Compound, System, Theory, Remark, Result
third intermediate in the aqueous cleavage of the Si-N bond of Si(OSiH3)(NH2)2-NHSiH3 (a cluster model of silicon oxynitride) by HF, "3 further explicit waters, etchant at 1 mol/L, associative path; at this point: adduct", ωB97M-V/SMD//B3LYP-D4, -, Wiberg bond index of the Si–N bond to the leaving group 0.49; IAO atomic charge at the Si centre 1.80 e; IAO partial charge of the leaving nitrogen atom -0.97 e; WBI of the newly formed Si–F bond 0.50
CH3C(CH2)OH* → CH3C(CH)OH* + H* on Mo(110), -, harmonic transition-state theory on rev-vdW-DF2, this method missed its lab check on barriers, log₁₀ of the forward rate constant kf (s⁻¹) at 200 °C 10.3; log₁₀ of the forward rate constant kf (s⁻¹) at 300 °C 10.9; log₁₀ of the forward rate constant kf (s⁻¹) at 400 °C 11.3; log10 of the backward rate constant in site⁻¹ s⁻¹ at 300 °C and unit coverages 4.8; log10 of the fraction of gas-phase collisions with the surface that lead to reaction at 300 °C 0.0
"cleavage of chlorine from surface-bound SiBr3Cl, with SiBr3 and Cl both staying adsorbed, on Mo3Si(110) terminated by silicon", -, RPBE//rev-vdW-DF2, "DFT didn't follow the whole path; the reactant is unbound in this method, so this means little", activation energy (Ea) relative to the adsorbed reactant state 0.30 eV
reaction TiH(N(CH3)2)2Cl* + H* → Ti(N(CH3)2)2Cl* + H2* on Al-terminated Al3Ti(110), -, harmonic transition-state theory on r²SCAN+rVV10//rev-vdW-DF2, "the same calculation in rev-vdW-DF2 missed its lab check on barriers; the saddle is only one stage's, and another may be higher; DFT didn't follow the whole path", "log10(kf/s⁻¹) at 200 °C, per site at unit coverages 4.4; log10(kf/s⁻¹) at 300 °C, per site at unit coverages 5.9; log10(kf/s⁻¹) at 400 °C, per site at unit coverages 7.0; log10 of the backward rate constant in site⁻¹ s⁻¹ at 300 °C and unit coverages 6.2"